Simulation summary

O vacancy with 2 N in place of 2 O beside it near the interface of orthorhombic Hf0.5Zr0.5O2(100) on amorphous SiO2, depth into orthorhombic Hf0.5Zr0.5O2 from interface 1: 0.7 Å
functional: HSE06
remark: one site in one model; shallow levels aren't counted; involves a charge at which two N have bonded as N2 or its anion; the defect moves or rebonds away from this site; includes a wider rearrangement of the stack; its depth differs with its charge
most stable charge state for EF at the valence band maximum of orthorhombic Hf0.5Zr0.5O2: 6 e
most stable charge state for EF at the conduction band minimum of orthorhombic Hf0.5Zr0.5O2: 0.00 e

hydrogen at an interstitial site near the junction of orthorhombic-phase Hf0.5Zr0.5O2(100) and amorphous Al2O3, 0.9 Å into the orthorhombic Hf0.5Zr0.5O2 from interface 2, bonded to 1 O at charge +1, bonded to 1 Al + 1 Hf + 1 Zr at charge -1
functional: HISS
remark: one site in one model; shallow levels aren't counted
most stable charge state for EF at the valence band maximum of orthorhombic Hf0.5Zr0.5O2: 1 e
most stable charge state for EF at the conduction band minimum of orthorhombic Hf0.5Zr0.5O2: -1 e